At the MACE-MPA-0 (machine-learned potential) level, a neutral vacant Si site in cubic RhPtSi (F-43m) (48-atom supercell, referenced to the pure elements) shows an E_f of 3.72 eV.
According to GGA-PBEsol, a Se-on-O substitution (site 3 of 6) in triclinic ZnIn2VO6 (P1) (substituted fraction x = 1/18) (remark: doubtful) has a theoretical largest spacing between adjacent energy levels near the Fermi level of 1.487 eV.
According to mBEEF, the (1 1 0) facet of tetragonal Sc2FePt (P4/mmm) (11.2 Å thick layer) (remark: doubtful: it includes the strain energy of another functional's geometry) has a specific surface energy of 1.65 J/m².
According to GGA-PBEsol, triclinic Ba6Ni2SiO7 (P1) (two dopants in close proximity) has a net spin magnetic moment per cell of 6 μ_B, a largest local magnetic moment (spin contribution) of 1.240 μ_B and an E_int of the pair (< 0 for attraction) of -1.837 eV.
At the DFT-LDA level, a neutral vacant Ta site (next to 2 Pd and 12 Ta) in tetragonal Ta3Pd2 (I4/mmm) (25-atom supercell) shows a density of electronic states g(E) within roughly 0.4 eV on either side of the Fermi level of 0.751 states/eV per atom.
At the GGA-PBEsol level, the (1 1 0) facet of L21 ErAg2In (7.3 Å thick layer) shows a density of electronic states g(E) within roughly 0.2 eV on either side of the Fermi level of 2.361 states/eV per atom, a spin polarization P close to the Fermi level of -77.17 % and a largest local magnetic moment (spin contribution) of 2.474 μ_B.
At the GGA-PBEsol level, the (10-10) facet of trigonal FeCo4 (P-3m1) (8.5 Å thick layer) shows a magnetization M of 1.84 μB per atom.
According to HSE, the (11-20) facet of hexagonal Mn2IrN (P-6m2) (11.9 Å thick layer) has a theoretical bandgap of 0.00 eV.
At the GGA-PBEsol level, a Sn-on-Ge substitution in hexagonal BaNi2Ge (P63/mmc) (substituted fraction x = 1/8) shows a substitution energy of 0.47 eV.
According to r²SCAN, an Ag-on-Pt substitution in monoclinic Ir3Pt (C2/m) (substituted fraction x = 1/9) has a density of electronic states g(E) within roughly 0.4 eV on either side of the Fermi level of 1.006 states/eV per atom.
At the rVV10 level, an isolated sheet of orthorhombic WMoS3Se (Pmn21) (1L nanosheet) (remark: doubtful) shows a harmonic mean of the directional hole effective masses of 0.537 m_e.
According to r2SCAN+rVV10, the (1 1 0) facet of cubic Cs2RbFeF6 (Fm-3m) (6.5 Å thick layer) has a largest local magnetic moment (spin contribution) of 4.125 μ_B.